Mn3CuPo4 (P-42m) | r2SCAN with spin-orbit coupling in second variation | orbital moment m_L of the most magnetic atom calculated with r²SCAN 0.063 μB